Calculated properties

* AgPb2Cl6 in P4_2/mnm: r2SCAN+rVV10 chlorine 3p band centre (filled states only, Fermi level at zero) -2.35 eV
* La2GeSb in Cmcm: r2SCAN+rVV10 germanium 4p band centre (filled states only, Fermi level at zero) -2.13 eV, number of 5s electrons per antimony atom in filled states 1.5, antimony 5s band centre (filled states only, Fermi level at zero) -8.87 eV, number of 5p electrons per antimony atom in filled states 3.6, antimony 5p band centre (filled states only, Fermi level at zero) -2.09 eV
* Sr3La4Te8 in C2/m: r2SCAN+rVV10 tellurium 5p band centre (filled states only, Fermi level at zero) -3.38 eV
* YbMnSb2 in P4/nmm: DFT-r2SCAN antimony 5s band centre (filled states only, Fermi level at zero) -9.56 eV, number of 5p electrons per antimony atom in filled states 3.7, antimony 5p band centre (filled states only, Fermi level at zero) -2.97 eV